Computed values

compound; space group; system; theory; mean atomic volume [Å³/atom]
ZnOs₂O₆; No. 136; -; r2SCAN; 10.8
HfAl₄GeSb; No. 38; -; r2SCAN; 21.1
Cr₂SnTe₅; No. 166; -; r2SCAN+rVV10; 27.7
LaPaB₈; No. 136; -; PBEsol; 10.4
MgZnBeO₃; No. 15; -; r2SCAN; 10.0
Li₃ScNi₂; No. 143; -; r2SCAN; 15.5
NiCr₂ZrO₆; No. 164; -; r2SCAN+U; 12.8
strontium telluride; No. 129; -; r2SCAN+rVV10; 33.9
Cu₃MgSi₄O₁₂; No. 53; -; r2SCAN+U; 11.4
NdBi2; Cmce; -; r2SCAN+rVV10; 31.6
Y₃CuAs₂O₂; No. 62; -; r2SCAN+rVV10; 18.2
MgVN₂; No. 166; no spin; r2SCAN; 9.1
Mg₃Rh₂Sb₄; No. 156; -; r2SCAN+rVV10; 21.9
CaAl₂TaS₆; No. 4; -; r2SCAN; 23.8
RuCu₃Si₃; No. 2; -; r2SCAN; 12.8
magnesium selenide; No. 136; -; r2SCAN; 27.4